DFT results

C_O near the a-SiO2/a-InGaZnO4 interface, in the amorphous InGaZnO4, 1.7 Å away from interface 1; HSE06 (remark: one site in one model; one charge is only metastable; the glass itself may hold the carrier; includes a wider rearrangement of the stack; an unsure charge correction; its depth differs with its charge; this method missed its lab check); thermodynamic transition level ε(+6/+4) relative to the valence band maximum of amorphous InGaZnO4: 2.69 eV
a Ga vacancy with added H near the interface of amorphous Al2O3 on amorphous InGaZnO4, 2.2 Å into the amorphous InGaZnO4 from interface 1; HISS (remark: one site in one model; a metastable level in HSE06; the passivant doesn't stay bonded at the defect; includes a wider rearrangement of the stack; an unsure charge correction; the same calculation in HSE06 missed its lab check); thermodynamic transition level ε(+4/+3) relative to the valence band maximum of amorphous InGaZnO4: 2.49 eV